compound	system	theory	remark	gas-phase electronic component of the free-energy barrier at 25 °C [kJ/mol]	continuum solvation term of the activation Gibbs energy ΔG‡ at 25 °C [kJ/mol]	zero-point correction to the Gibbs free energy barrier at 25 °C [kJ/mol]	thermal enthalpy contribution to the Gibbs free energy of activation at 25 °C [kJ/mol]	−TΔS‡ at 25 °C [kJ/mol]
oxidation of the Si–Si bond in the silicon cluster model Si(SiH3)(OH)2-SiH3 by HO2⁻ in aqueous solution	with 2 extra water molecules treated explicitly, 1 mol L⁻¹ etchant, oxidation via a multistep mechanism	ωB97M-V/SMD//B3LYP-D4	this method missed its lab check	38.4	-15.2	-4.1	1.3	-2.5
HF-induced splitting of InCl2(H2O)-NHIn(OH)2(H2O) (InN model cluster) at its In–N bond with H3O⁺ as co-reactant under aqueous conditions	extra explicit H2O: 3, etchant: 1 mol/L, preassociated, pathway: metal binds incoming ligand first	ωB97M-V/SMD//B3LYP-D4	this method missed its lab check; the metal has fewer neighbors than in many solids, so may react far more easily than its film; the metal may hold too few waters; ωB97M-V's barriers on metals are below measured ones; forms with a further bridge, which can be much lower, were left out	113.4	-42.2	-7.4	0.4	-0.6
aqueous cleavage of the Ga-N bond of Ga(OH)F(H2O)-NHGa(OH)2(H2O) (a cluster model of GaN) by H2O2 (keeping its O-O bond)	3 additional explicit H₂O, etchant at 1 mol L⁻¹, path starting with binding of the new group at the metal center	ωB97M-V/SMD//B3LYP-D4	this method missed its lab check; the metal has fewer neighbors than in many solids, so may react far more easily than its film; the metal may hold too few waters; ωB97M-V's barriers on metals are below measured ones; forms with a further bridge, which can be much lower, were left out	104.1	-36.4	-2.7	-1.0	3.3
the aqueous oxidation of the Ge-Si bond of Ge(SiH3)2(OH)-SiH3 (a cluster model of SiGe) by H2O2 with F⁻	3 further explicit waters, etchant at 1 mol/L, its parts already together, multistep oxidation	ωB97M-V/SMD//B3LYP-D4	this method missed its lab check; ωB97M-V's barriers for Ge and SiGe are far above those from measured etch rates	-57.4	76.4	-1.2	0.6	51.1
aqueous cleavage of the Si-Cl bond of Si(OSiH3)3-Cl (a cluster model of SiO2 with leftover Cl) by F⁻	microsolvated by 3 extra waters, 1 mol/L etchant, associative route	ωB97M-V/SMD//B3LYP-D4	this method missed its lab check	-123.2	72.5	16.5	-6.5	76.7
the aqueous cleavage of the Ge-Ge bond of GeH(OH)2-GeH3 (a cluster model of germanium) by water (helped by NH3)	3 further explicit waters, etchant at 1 mol/L, associative path	ωB97M-V/SMD//B3LYP-D4	this method missed its lab check; ωB97M-V's barriers for Ge and SiGe are far above those from measured etch rates	55.7	0.2	-3.8	-2.5	58.0
water-induced Cd–S bond scission in aqueous Cd(OH)(H2O)2-SH (a molecular model of CdS)	hydrolytic cleavage in neat water with 3 additional explicit waters	ωB97M-V/SMD//B3LYP-D4	this method missed its lab check; the metal has fewer neighbors than in many solids, so may react far more easily than its film; the metal may hold too few waters; ωB97M-V's barriers on metals are below measured ones	110.8	-39.0	-7.1	0.0	-1.3
breaking of the Sc-N bond in a cluster model of ScN, Sc(OH)2(H2O)-NHSc(OH)2(H2O), on reaction with HCl in the aqueous phase	extra explicit H2O: 3, etchant: 1 mol/L, preassociated, pathway: metal binds incoming ligand first	ωB97M-V/SMD//B3LYP-D4	this method missed its lab check; the metal has fewer neighbors than in many solids, so may react far more easily than its film; the metal may hold too few waters; ωB97M-V's barriers on metals are below measured ones; forms with a further bridge, which can be much lower, were left out	22.0	24.2	7.5	-11.5	25.2
aqueous reaction GeF3-OSi(OH)3 + HCl (Ge–O cleavage, Ge silicate cluster model)	3 additional explicit water molecules, 1 M preassociated etchant, associative pathway	ωB97M-V/SMD//B3LYP-D4	this method missed its lab check	13.8	8.2	2.7	-3.1	7.0
the aqueous cleavage of the Ga-N bond of GaF2(H2O)-NHGa(OH)2(H2O) (a cluster model of GaN) by H2O2 (keeping its O-O bond)	3 further explicit waters, etchant at 1 mol/L, a path on which the metal first binds the new group	ωB97M-V/SMD//B3LYP-D4	this method missed its lab check; the metal has fewer neighbors than in many solids, so may react far more easily than its film; the metal may hold too few waters; ωB97M-V's barriers on metals are below measured ones; forms with a further bridge, which can be much lower, were left out	75.4	1.7	-4.0	0.5	-0.9
aqueous Ge–Si oxidation reaction between Br2 and the GeH2(SiH3)–SiH3 molecular cluster model of SiGe	etchant conc. 1 M, single-step oxidation, 3 added explicit H₂O	ωB97M-V/SMD//B3LYP-D4	this method missed its lab check; ωB97M-V's barriers for Ge and SiGe are far above those from measured etch rates	68.4	-15.1	4.6	2.5	49.2
Si(C2H5)(CH3)2-OSiH3 cluster (model of a silylated oxide or low-k film) undergoing Si-O bond scission by water in aqueous solution	+3 explicit H2O, pure H2O, direct, no adduct	ωB97M-V/SMD//B3LYP-D4	this method missed its lab check	237.8	-139.7	-1.0	3.5	35.6
the aqueous cleavage of the Si-H bond of SiH(SiH3)(OH)-H (a cluster model of silicon) by OH⁻	3 further explicit waters, etchant at 1 mol/L, associative path	ωB97M-V/SMD//B3LYP-D4	this method missed its lab check	49.9	-2.4	-3.6	-4.9	12.4
the aqueous cleavage of the Si-Br bond of Si(SiH3)3-Br (a cluster model of silicon after a halogen's etch) by OH⁻	2 further explicit waters, etchant at 1 mol/L, direct path with no adduct	ωB97M-V/SMD//B3LYP-D4	this method missed its lab check; rough, as its top isn't a saddle	-95.4	68.6	8.1	0.0	51.0
the aqueous cleavage of the Si-C bond of SiF3-C(SiH3)3 (a cluster model of SiC or SiCO) by HF2⁻	3 further explicit waters, etchant at 1 mol/L, associative path	ωB97M-V/SMD//B3LYP-D4	this method missed its lab check; rough, as its top isn't a saddle	184.0	-94.5	-5.7	-0.1	-1.9
aqueous cleavage of the Si-C bond of Si(OH)2-CH2 in the ring Si(OH)2CH2(SiH2CH2) (a cluster model of SiC or SiCO) by F⁻	microsolvated by 3 extra waters, 1 mol/L etchant, associative route	ωB97M-V/SMD//B3LYP-D4	this method missed its lab check	-99.2	89.9	14.6	-5.2	67.8
aqueous cleavage of the Si-H bond of Si-H at a corner of a ten-atom cage cut from silicon and capped with H, as on a (111) face (a cluster model of silicon) by F⁻ with NH4⁺	3 additional explicit water molecules, 1 M preassociated etchant, associative pathway	ωB97M-V/SMD//B3LYP-D4	this method missed its lab check	37.2	57.0	-12.8	3.2	49.5
the aqueous oxidation of the Si-Si bond of SiH2(SiH3)-SiH3 (a cluster model of silicon) by H2O2 with H3O⁺	3 further explicit waters, etchant at 1 mol/L, its parts already together, one-step oxidation	ωB97M-V/SMD//B3LYP-D4	this method missed its lab check	112.5	-33.8	0.7	-0.5	50.1
Si-O hydrolysis in Si(NH2)3-OSiH3 (SiON cluster model, aqueous, NH3-assisted)	microsolvated by 3 extra waters, 1 mol/L etchant, associative route	ωB97M-V/SMD//B3LYP-D4	this method missed its lab check; probably overstates the barrier, as another protonated group would leave first	14.7	55.5	-3.1	-4.2	10.6
the aqueous cleavage of the Ti-O bond of Ti(OH)3-OTi(OH)3 (a cluster model of TiO2) by H2SO4	3 further explicit waters, etchant at 1 mol/L, its parts already together, a path on which the metal first binds the new group	ωB97M-V/SMD//B3LYP-D4	this method missed its lab check; the metal has fewer neighbors than in many solids, so may react far more easily than its film; the metal may hold too few waters; ωB97M-V's barriers on metals are below measured ones; forms with a further bridge, which can be much lower, were left out	12.1	15.7	4.4	-5.3	11.0
water-induced Si–O bond scission in aqueous Si(OH)2F-OSiH3 (a molecular model of SiO2)	2 additional explicit water molecules, pure water, associative mechanism	ωB97M-V/SMD//B3LYP-D4	this method missed its lab check	-15.4	8.4	16.2	-8.7	61.7
HF2⁻-mediated Si–N bond breaking in the Si(NH2)2(OH)-NHSiH3 cluster model of silicon nitride in water	associative path, 1 extra explicit water, 1 M etchant	ωB97M-V/SMD//B3LYP-D4	this method missed its lab check; probably overstates the barrier, as another protonated group would leave first; with so few waters the barrier may be far off; ωB97M-V's Si-N barriers are far below those from measured etch rates	90.0	6.0	-22.9	1.8	-5.3
GeH2(OH)-SiH3 + HF2⁻ + NH4⁺ reaction (aqueous, Ge-Si cleavage, SiGe cluster model)	with 3 extra waters treated explicitly, 1 mol L⁻¹ preassembled etchant, direct pathway involving no adduct	ωB97M-V/SMD//B3LYP-D4	this method missed its lab check; ωB97M-V's barriers for Ge and SiGe are far above those from measured etch rates	81.2	14.6	3.4	0.2	51.1
the aqueous cleavage of the Si-O bond of Si(OSiH3)(CH3)2-OSiH3 (a cluster model of a low-k organosilicate) by H2PO4⁻	3 further explicit waters, etchant at 1 mol/L, associative path	ωB97M-V/SMD//B3LYP-D4	this method missed its lab check	-112.1	138.0	2.4	-1.9	60.3